Li5ON [Imm2] was studied in r²SCAN, where its volumetric mass density equals 1.35 g/cm^3, its decomposition energy (negative if stable) equals 101 meV per atom and its cohesive energy (E_coh) equals 3.22 eV per atom.
Mn4Rh3Au [I4/mmm] was studied in r²SCAN, where its volumetric mass density equals 10.54 g/cm^3, its cohesive energy (E_coh) equals 4.51 eV per atom and its N(EF) equals 0.61 per eV per atom.
Within PBE, CaMo2B6 [P6/mmm] is found to have a volumetric mass density of 5.81 g/cm^3, a cohesive energy (E_coh) of 6.07 eV per atom and a N(EF) of 0.46 per eV per atom.
RbCu2I3 [Pnma] was studied in r²SCAN+rVV10, where its volumetric mass density equals 4.99 g/cm^3, its decomposition energy (negative if stable) equals 5 meV per atom and its cohesive energy (E_coh) equals 2.94 eV per atom.
Within r²SCAN, RhCuZn2 [P4/mmm] is found to have a volumetric mass density of 9.58 g/cm^3, a cohesive energy (E_coh) of 3.43 eV per atom and a N(EF) of 0.197 per eV per atom.
Within rev-vdW-DF2, Pd3S4Cl2 [C2/m] is found to have a volumetric mass density of 4.72 g/cm^3.
RaCrF6 [R-3m] was studied in r²SCAN+rVV10, where its volumetric mass density equals 5.65 g/cm^3, its decomposition energy (negative if stable) equals -118 meV per atom and its cohesive energy (E_coh) equals 4.76 eV per atom.
When SiP2O7 (AIII, monoclinic, P21/c) is measured, the density is 3.046 g/cm³ (single crystal, X-ray density, X-ray diffraction). SiP2O7 [P63/mmc] was studied in PBE, where its volumetric mass density equals 2.56 g/cm^3, its decomposition energy (negative if stable) equals 39 meV per atom and its cohesive energy (E_coh) equals 5.57 eV per atom.
MnVF4 [Cmmm] was studied in r²SCAN+rVV10, where its volumetric mass density equals 4.01 g/cm^3, its decomposition energy (negative if stable) equals 4 meV per atom and its cohesive energy (E_coh) equals 4.97 eV per atom.
Within r²SCAN, ReAlGe [P4/mmm] is found to have a volumetric mass density of 11.10 g/cm^3, a cohesive energy (E_coh) of 5.23 eV per atom and a N(EF) of 0.06 per eV per atom.
Pd6TlAl [P4/mmm] was studied in r²SCAN, where its volumetric mass density equals 11.60 g/cm^3, its decomposition energy (negative if stable) equals 36 meV per atom, its cohesive energy (E_coh) equals 4.19 eV per atom and its N(EF) equals 0.78 per eV per atom.
Within r²SCAN, Cs5Zr2I2F11 [I4/mmm] is found to have a volumetric mass density of 3.79 g/cm^3, a decomposition energy (negative if stable) of 53 meV per atom and a cohesive energy (E_coh) of 4.66 eV per atom.
As measured, OsAsS (P21/c) has a density of 10.07 g/cm³ (arsenopyrite type, 298 K, X-ray density). Within r²SCAN, osarsite (OsAsS) [P21/c] is found to have a volumetric mass density of 10.03 g/cm^3, a decomposition energy (negative if stable) of -50 meV per atom and a cohesive energy (E_coh) of 5.09 eV per atom.
Within r²SCAN, VMnBC [Cmcm] is found to have a volumetric mass density of 6.19 g/cm^3, a decomposition energy (negative if stable) of 21 meV per atom, a cohesive energy (E_coh) of 5.94 eV per atom and a N(EF) of 0.37 per eV per atom.
Measurements on CrSi (P213) find a density of 5.43 g/cm³ (cubic, theoretical density). Within r²SCAN, CrSi [P213] is found to have a volumetric mass density of 5.41 g/cm^3, a decomposition energy (negative if stable) of 70 meV per atom, a cohesive energy (E_coh) of 4.25 eV per atom and a N(EF) of 0.58 per eV per atom.
MnGaAs2 [I-42d] was studied in r²SCAN, where its volumetric mass density equals 4.93 g/cm^3, its decomposition energy (negative if stable) equals 176 meV per atom, its cohesive energy (E_coh) equals 3.23 eV per atom and its N(EF) equals 0.21 per eV per atom.